LaScNi2P2 (P-3m1) by r2SCAN → interband ε2 (0.5 eV) 26, interband ε2 (0.75 eV) 19, interband ε2 (1 eV) 23, interband ε2 (1.25 eV) 19, interband ε2 (1.5 eV) 18, interband ε2 (2 eV) 13
tetragonal Al$_{3}$Ru$_{2}$Fe (P4/mmm, no. 123) by r2SCAN → interband ε2 (3 eV) 11, interband ε2 (5 eV) 6.0
orthorhombic AgLa$_{4}$SiN (Cmcm, no. 63) by r2SCAN → interband ε2 (3 eV) 10, interband ε2 (5 eV) 5.8
orthorhombic PtPd$_{2}$Nb$_{2}$ (Immm, no. 71) by r2SCAN → interband ε2 (0.5 eV) 41, interband ε2 (0.75 eV) 45, interband ε2 (1 eV) 44, interband ε2 (1.25 eV) 34, interband ε2 (1.5 eV) 26, interband ε2 (2 eV) 21